compound, symmetry, case, theory, remark, result
MnAl2, No. 70, "Si incorporated on the Al sublattice (Si_Al), with 25% silicon", HSE, "doubtful: the cells may differ in a second way, such as a distortion that only some of them made, so their differences needn't come from the stated change", mean density of states in a window of roughly ±0.4 eV centred on EF 0.428 states/eV per atom; degree of spin polarisation around EF -28.38 %; cell spin magnetic moment 6.981 μB; largest on-site spin moment 3.917 μB
Ti4CuSi4, No. 12, "neutral Ti self-interstitial (Ti_i), 27 atoms per supercell", mBEEF, -, mean density of states in a window of roughly ±0.4 eV centred on EF 0.489 states/eV per atom
CdPb3S4, No. 221, -, r²SCAN+rVV10, -, mean density of states in a window of roughly ±0.4 eV centred on EF 0.087 states/eV per atom
WCoPt, No. 44, -, GGA-PBEsol, -, mean density of states in a window of roughly ±0.4 eV centred on EF 0.885 states/eV per atom
TiNi2ZnAl4, I4/mmm, "V substituting for Ti, 1 in 4", r²SCAN+SOC, -, mean density of states in a window of roughly ±0.4 eV centred on EF 0.375 states/eV per atom
Ag3Zn3In, No. 176, "neutral Zn-on-Ag antisite (Zn_Ag), 28 atoms per supercell", r²SCAN+D3(BJ)+SOC, doubtful, mean density of states in a window of roughly ±0.4 eV centred on EF 0.225 states/eV per atom
Hf3Ru2Ir, No. 123, "neutral Ru-on-Ir antisite (Ru_Ir), 24 atoms per supercell", GGA-PBEsol, -, mean density of states in a window of roughly ±0.4 eV centred on EF 0.521 states/eV per atom
PdAl2, No. 225, "Ti incorporated on the Al sublattice (Ti_Al), 1 out of 32", HSE, doubtful, mean density of states in a window of roughly ±0.4 eV centred on EF 0.319 states/eV per atom
Ti2GeN, No. 166, "neutral vacancy on the Ti sublattice (V_Ti), 28 atoms per supercell", HSE, -, mean density of states in a window of roughly ±0.4 eV centred on EF 0.428 states/eV per atom
TaWS3Se, -, 2D sheet, HSE, -, mean density of states in a window of roughly ±0.4 eV centred on EF 0.266 states/eV per atom
Sc6MnAs2, No. 189, "neutral O in an interstitial position (O_i), 27 atoms per supercell", r²SCAN+rVV10, -, mean density of states in a window of roughly ±0.4 eV centred on EF 0.710 states/eV per atom
Au3Ag5In4, No. 156, "neutral vacancy on the In sublattice (V_In) (site 3 of 4), 48 atoms per supercell", r²SCAN+D3(BJ)-ATM, -, mean density of states in a window of roughly ±0.4 eV centred on EF 0.280 states/eV per atom